Computed values

HISS gives Y2CrNiGe4 (Amm2, orthorhombic) (remark: not the ground state; doubtful: it relaxed to a cell whose proportions differ from the given one's by over 8%) a magnetic moment of 0.54 μB per atom.